La2Si2O7 (P2_1/m, #11) by r²SCAN+D3(BJ)-ATM -> static permittivity 10.6
GaAlB2N4 (Amm2, #38) by DFT (PBEsol) -> static permittivity 10.4